First-principles data

With r²SCAN, we obtain for P substituting for Co at the coincidence interface of Si-terminated CoSi2(111) with N-terminated WC-type TaN(0001) (substituting for Co 1.1 Å from the interface plane, one solute atom per 0.86 nm², matched at 7:12 surface cells, rotated by 10.9°, TaN strained by -2.2% and -2.2%) (remark: not checked against measurements; an idealized interface, with no sites tried inside the TaN; a lower structure may exist; the clean interface may be only metastable) a segregation energy from a substitutional site in bulk CoSi2 (negative if bound) of -0.42 eV. Calculations on As_Si at the CoSi2(111)/Ti(0001) coincidence interface (Si-terminated CoSi2) (substituting on the most open Si site, one solute atom per 0.86 nm², matched at 7:12 surface cells, rotated by 10.9°, Ti strained by -2.2% and -2.2%) with r²SCAN (remark: not checked against measurements; an idealized interface, with no sites tried inside the Ti; the partner has distorted; the host has moments that may be an artifact; the interface was relaxed in a higher electronic state) yield a segregation energy from a substitutional site in bulk CoSi2 (negative if bound) of 0.10 eV.